At the DD-PBE0 on HSE06 geometries level, the Mg_Ga–B_Ga complex in GaN (charge 0, spin 1/2, about C1 symmetry, nucleus: Ga with 4 N at 1.93 to 1.96 Å, 3.5 Å from the atom with the most spin) shows a C_Q(⁶⁹Ga) of 3.82 MHz and a net unpaired spin inside the atomic Voronoi polyhedron of -0.002 electrons.
At the hybrid DFT (HSE06) level, Li on Ga's site next to N on O's site in β-Ga2O3 [C2/m] (charge +2, spin 1/2, on the Ga site with 4 O at a mean 1.84 Å and the O site with 3 Ga at a mean 1.87 Å, about C1 symmetry, nucleus: Ga with 3 O at 1.80 to 1.86 Å and 1 N at 2.06 Å, 2.06 Å from the atom with the most spin) shows a C_Q(⁶⁹Ga) of 63.8 MHz, an EFG asymmetry (V_xx − V_yy)/V_zz of 0.50, a net unpaired spin inside the atomic Voronoi polyhedron of 0.006 electrons, a l = 1 component of the spin population in the atom's PAW sphere of 0.001 electrons and a d-orbital spin population in the atom's PAW sphere of 0.007 electrons.